Calculated properties

crystal, symmetry, theory, theoretical band gap [eV]
Ga4AlPAs4, R3m, PBE0, 2.37